Simulation summary

* AgCrP2S6 [P2/c, #13]: DFT (r2SCAN) slowest magnon speed 0.86 km/s
* YMgFe [Cmcm, #63]: DFT (r2SCAN) slowest magnon speed 28 km/s
* TaFeSi [Pnma]: DFT (r2SCAN) slowest magnon speed 26 km/s
* Mg14CoFeO16 [Pmmm, #47]: DFT (r2SCAN) slowest magnon speed 0.54 km/s